Computed values

Al (space group Fm-3m, No. 225), Mn on one Al site paired with F displaced from the center of a second, vacant Al site, 108-site supercell by r²SCAN (remark: not checked against measurements; may include binding to the vacancy beside F; may not be converged with the k-mesh; only an order of magnitude, with no vibrational entropy) => log₁₀ K_pair at 100 °C (dilute-limit equilibrium ratio of pair concentration to the product of isolated-solute concentrations, all per host atom) 1.6, log₁₀ K_pair at 400 °C (dilute-limit equilibrium ratio of pair concentration to the product of isolated-solute concentrations, all per host atom) 1.3
thermal ALD of Mo on Mo(110) from Mo(PF3)6, then O2, then H2, doses: 10 Pa for 2 s then 100 Pa for 10 s then 100 Pa for 10 s, with 5 s purges by a mean-field microkinetic model on optB88-vdW//rev-vdW-DF2 (worse than guessing on published processes) (remark: this model missed its lab check; saturation is unsure, as dense layers rebuild the surface; no growth of Mo, with solid MoO2 favoured; that may be false, as this functional puts deposition too far uphill) => net growth per cycle (GPC) of Mo at 100 °C 0.00 atoms/nm², net growth per cycle (GPC) of Mo at 200 °C 0.00 atoms/nm², net growth per cycle (GPC) of Mo at 300 °C 0.00 atoms/nm², net growth per cycle (GPC) of Mo at 400 °C 0.00 atoms/nm²
gas-phase ion-pair formation e⁻ + TiCp2Me2 → TiCpMe2⁺ + Cp⁻ + e⁻ by r2SCAN-D4//ωB97X-D3(BJ) (remark: not checked against measurements) => minimum energy thermochemically required for the reaction at 0 K 7.96 eV
Ga–O bond-breaking reaction of the Ga2O3 model cluster Ga(OH)2(H2O)-OGa(OH)2(H2O) with HO2⁻ (O–O bond retained) in water, 3 further explicit waters, etchant at 1 mol/L, a path on which the metal first binds the new group by r2SCAN-D4/SMD//B3LYP-D4 (remark: this method missed its lab check; the metal has fewer neighbors than in many solids, so may react far more easily than its film; the metal may hold too few waters; ωB97M-V's barriers on metals are below measured ones; forms with a further bridge, which can be much lower, were left out) => overall free-energy barrier ΔG‡ (25 °C, largest climb from the reactants or any earlier minimum) 39.8 kJ mol⁻¹, log10(k_Eyring/s⁻¹) per bond at 25 °C with 1 mol/L etchant 5.8
gas-phase dissociation NEtMe⁺ (rearranged) → C2H5 + NMe⁺ (rearranged), parent molecule: ethylmethylaminyl radical by ωB97M-V//ωB97X-D3(BJ) (remark: not checked against measurements) => ΔE_diss(0 K) 5.47 eV
gaseous SiMe2I⁺, singlet, cation of: iododimethylsilicon by ωB97X-D3(BJ) => center-to-ligand Si-C separation 1.825 angstrom, Si–I interatomic distance 2.317 angstrom, C-Si-C bond angle 121 deg, smallest angle between Si–C and Si–I bonds at the same Si atom 119 deg, largest ∠C–Si–I 120 deg
Ca-Ge co-doped wurtzite GaN with 25% Ca and 25% Ge on the cation sites, stress-free, one quasi-random Ga24Ca12Ge12N48 cell, single domain by LDA (remark: the same calculation in r2SCAN+rVV10 missed its lab check) => piezoelectric tensor component d33 8.2 pm/V, piezoelectric tensor component d31 -3.8 pm/V, piezoelectric tensor component d15 -4.2 pm/V, effective d33,f of a film clamped by its substrate, along c 4.87 pm/V
Zr5Te4 (space group I4/m), r2SCAN structure by LAK => Fermi velocity averaged over the Fermi surface 3.21 ×10⁵ m/s
O_i in a-Ga-Zn-O (Ga:Zn = 1:5), charge -2, as an oxide ion, with O bonded to Zn at 1.99 Å, Zn at 2.02 Å, Zn at 2.06 Å, Zn at 2.09 Å by r²SCAN (remark: a learned potential made the glass) => maximum harmonic wavenumber ν̃_max of the defect atoms, host held fixed 475 cm⁻¹, net atomic charge of that O from Bader analysis -1.28 e
gas-phase reaction B(OMe)3 + HF → BF(OMe)2 + MeOH by ωB97M(2)//PBE0-D3(BJ) (remark: not checked against measurements; the barrier from the reactants' complex may be much higher) => one-step activation enthalpy at 298 K relative to the separated reactants 72.0 kJ mol⁻¹
gas-phase ligand exchange MoH2Cp2 + Zn(C2H5)2 → MoH(C2H5)Cp2 + ZnH(C2H5) by PW6B95-D3(BJ)//ωB97X-D3(BJ) (remark: not checked against measurements; part of the path wasn't followed, so the barrier may be higher) => enthalpy of activation at 298 K measured from the separated reactants along the singlet path 144.0 kJ mol⁻¹
hydroxylated alpha-phase Al2O3 (0001) with 15.3 × 10¹⁴ bridging OH groups per cm², Al atom (bonded to 3 C, and to O of the surface) of intact adsorbed AlEt3, coverage 0.73 per nm² by r2SCAN on r2SCAN+rVV10 geometries => Bader atomic charge q(Al) in the electronic ground state 2.31 e, Bader charge of Al with the core hole (hole charge included) 2.34 e, Bader electron gain ΔN of the adsorbate in response to core ionization (overestimates the transferred charge) 0.16
a-InGaZnO (In:Ga:Zn = 1:3:2), O atom (neighbours Ga at 1.87 Å (which has 4 O), Ga at 1.88 Å (4 O), Ga at 2.04 Å (5 O)), defect-free, quenched sample 2 by HSE06 ΔSCF on r2SCAN geometries (remark: not checked against measurements; a learned potential made the glass) => oxygen 1s core-level binding energy minus its mean value in the film without defects 0.57 eV
rutile cell of 8 TiO2 formula units with 1 Ti replaced with Al and 1 H inserted interstitially, lowest arrangement found, (110) film clamped to the lattice of MoO2, space group P1, the ideal rutile cell's axes a ≤ b, single domain at 0 K and fixed strain by PBEsol (remark: the same calculation in r2SCAN+rVV10 missed its lab check; undoped rutile TiO2 comes out much too soft) => effective out-of-plane k value over ±1 MV/cm 54.8, electric-field-induced polarisation at 1 MV/cm along the stiffer of the two film-normal directions 4.29 μC cm⁻², ESD (1 MV/cm, field normal to film, stiffer sense) 2.08 J/cm³
Ru/Si-terminated CsCl-type RuSi(110) with one Ru atom replaced by Sn at a depth of 0.2 Å, Sn relaxes off the site by BEEF-vdW on rescaled rev-vdW-DF2 geometries (remark: the same calculation in rev-vdW-DF2 missed its lab check on pure metals) => substitutional defect formation energy with chemical potentials from solid α-Sn and solid Ru 1.37 eV, ΔE_seg (this site minus the equivalent site at 4.2 Å depth) -3.57 eV
Co6 cluster adsorbed on monolayer MoSe2, lowest form found, unreacted with the surface by PBEsol (remark: the same calculation in r2SCAN+rVV10 missed its lab check; rests on an intact structure that is metastable against reacting with the surface; a cluster changed between flat and heaped in this method; the flat form isn't level) => reaction energy for cluster(N) → cluster(N−1) + isolated adatom, all adsorbed 1.33 eV, energy to split into supported clusters of 4 and 2 atoms 1.62 eV, energy to split into supported clusters of 3 and 3 atoms 2.36 eV
AlRu (space group Pm-3m, No. 221), [010]-oriented step edge on the aluminum-terminated (100) face, unreconstructed, one layer high, from the vicinal (301) surface with terraces 8.9 Å wide, second lowest-energy edge termination in PBEsol at midway chemical potentials, whose least coordinated atom is Al with 8 neighbours, with 0.5 fewer Al atoms per period than the crystal and its terraces would have by LDA on rescaled PBEsol geometries (remark: the same calculation in r2SCAN+rVV10 missed its lab check) => step energy per repeat unit at the midpoint of the pure-element chemical potential limits 1200 meV, step line energy at the midpoint of the chemical potential range bounded by the pure elements 405.2 meV/Å, E_step per period (Ru-rich, μ_Ru = μ of pure Ru) 886 meV, E_step per period (Al-rich, μ_Al = μ of pure Al) 1514 meV
planar-constrained hexagonal h-Al0.83Sc0.17N with 12.5% of the cations replaced by Gd, stress-free, one quasi-random Al34Sc8Gd6N48 cell by r2SCAN+rVV10 => average effective coordination number of Al 4.3, mean bond length of aluminum atoms 1.972 angstrom, average effective coordination number of Gd 4.8, mean bond length of gadolinium atoms 2.254 angstrom, average effective coordination number of Sc 4.7, mean bond length of scandium atoms 2.116 angstrom
GeO2 on Ge(001) (model 2), O atom (bonded to 2 Ge at 1.74 to 1.75 Å with an angle of 142°; 5.0 Å into the amorphous GeO2 from the interface) in a stack by r2SCAN ΔSCF on HSE06 geometries (remark: atoms' shifts narrowly missed their lab check; one small model of the interface) => oxygen 1s binding energy minus its average over the interior of the amorphous GeO2 layer -0.11 eV
reaction AlCpI2* → AlCpI* + I* on Al-terminated θ-CuAl2(001) by harmonic transition-state theory on optB88-vdW//rev-vdW-DF2 (remark: the same calculation in rev-vdW-DF2 missed its lab check on barriers) => base-10 logarithm of the per-site reverse rate constant in s⁻¹ at 300 °C and unit coverages 12.5, log₁₀ of the surface reaction probability per collision from the gas phase at 300 °C 0.0
O vacancy near the interface of La-doped HfO2/SiO2 on Si(001), 4.8 Å into the amorphous HfO2 from interface 2, the first interface of SiO2 with HfO2, total charge +1, reaction: H in the O vacancy → the vacancy + H on a nearby anion by r²SCAN (remark: one path at one site in one model; the products have a lower arrangement; not checked against measurements) => reverse reaction barrier 0.51 eV, reaction energy ΔEr (EFS − EIS) 2.19 eV
gaseous AlCl2(OSiH3), name: dichloro(siloxo)aluminium by ωB97M-V without VV10//ωB97X-D3(BJ) (remark: not checked against measurements) => orientationally averaged static electronic polarizability 11.6 Å3
(001)-oriented polar orthorhombic Hf0.5Zr0.5O2 (space group Pca2_1) between short-circuited (110)-oriented aluminum electrodes, 8 cation planes thick, ordered alloy, fcc Al strained to fit the film, abrupt single-domain model, polarization counted from cubic fluorite, at the interface that the polarization points away from by r2SCAN+rVV10 (remark: not checked against measurements; the electrode is strained by up to 6.9%; an electrode reconstructed) => number of contacts from film Zr to electrode Al, normalized by interface area 10.1 per nm², minimum d(Zr–Al) across the interface (film Zr, electrode Al) 3.06 angstrom, mean interfacial bond length between film Zr and electrode Al 3.16 angstrom
pristine (111) face of Cu2O, ordered monolayer of the carboxylic acid C13H26O2 (R-COOH → RCOO* + H*, R = dodecyl, H* on a surface anion), 4.84 molecules per nm², 3 per cell by rev-vdW-DF2 (remark: this kind of calculation missed its lab check; such tilts were far too large; a non-stoichiometric surface may be more stable; not every molecule is bonded to the surface; protons moved, so the layer isn't quite the equation's product; includes a rearrangement of the surface) => mean θ_tilt (tail axis to surface normal) 36 deg
the reaction SiCl2N(CH3)2* → N(CH3)2* + SiCl2* on Si/Ti-terminated C54-TiSi2(131) (axes a < b < c) by rev-vdW-DF2 (remark: not checked against measurements) => reaction energy for separately adsorbed reactants and products -0.47 eV
NH3-promoted aqueous-phase hydrolysis of the Si-O linkage in the SiF3-OSi(OH)3 cluster representing SiO2, 3 further explicit waters, etchant at 1 mol/L, associative path by ωB97M-V/SMD//B3LYP-D4 (remark: this method missed its lab check; the change with temperature is unreliable) => overall free-energy barrier ΔG‡ (80 °C, largest climb from the reactants or any earlier minimum) 67.4 kJ mol⁻¹, log10(k_Eyring/s⁻¹) per bond at 80 °C with 1 mol/L etchant 2.9
a free-standing (001) film of 10 cation layers cut from rutile (P42/mnm) TiO2, 2×2 cell, with 4 H2O taken up on each face per 84 Å² cell by one-shot HSE06 on r2SCAN+rVV10 orbitals and geometries (remark: this method missed its lab check; sensitive to the arrangement of H; the k-mesh can miss a band edge) => ionisation potential from the bulk valence band maximum averaged over the two faces 7.27 eV
amorphous HfSiO4, reaction Hf-O + H2O → Hf-OH + H-O of one molecule with one Hf-O bond, at one 2.07 Å bond picked as typical, with the attacked Hf bonded to 6 O, and the leaving O to 3 Hf at angles of 98° and 138° to the bond by PBE0-D3(BJ) on r2SCAN+rVV10 geometries (remark: barely checked against measurements; a learned potential made the glass; other bonds change too; probably about 0.2 eV too low, to judge by coupled cluster on molecules; the search is unsure in glasses with a metal; the attacked bond doesn't fully break) => barrier height ΔE‡ relative to the infinitely separated molecule and glass 0.29 eV
rock salt AlN with Zn on 25% of the cation sites and Hf on 25% of the cation sites, stress-free, one quasi-random Al24Zn12Hf12N48 cell by HSE06 on r2SCAN+rVV10 geometries (remark: the same calculation in r2SCAN+rVV10 missed its lab check) => ΔE relative to wurtzite 198.2 meV per formula unit
amorphous Si3N4 with 4.3 NH2 and 4.3 NH per nm², reaction [C5H8O2]H* + RuO4 → [C5H8O2]ORuO2(OH)* at a full inhibitor layer of pivalic acid (bound by tBuCOOH + NH2* → C5H9O2* + NH3; 3.4 per nm²), 1.16 nm² cell by r2SCAN+rVV10 (remark: not checked against measurements; its edge-sharing tetrahedra may be unusually reactive; one patch of a glass that a learned potential made; the slab has a lower form) => energy of the adsorbed products relative to the separated reactants -1.06 eV
gas-phase reaction Al(CH3CH(CH3)O)(CH3)2 + cyclo[CH2SiH2CH2SiH2] → Al(CH2SiH2CH2SiH2OCH(CH3)2)(CH3)2, second reactant: a molecular model of a carbosilane ring of two Si; surface modeled: a low-k organosilicate by PW6B95-D3(BJ)//ωB97X-D3(BJ) (remark: not checked against measurements; the new group bends back onto the metal, which a surface may not allow; the bond is only partly broken in the product) => enthalpy of reaction at 298 K -124.6 kJ mol⁻¹
the gas-phase dissociative ionization e⁻ + ScCl2(OMe) → ScCl(OMe) + Cl⁺ + 2 e⁻ by CCSD(T)//ωB97X-D3(BJ) (remark: not checked against measurements) => minimum energy thermochemically required for the reaction at 0 K 18.21 eV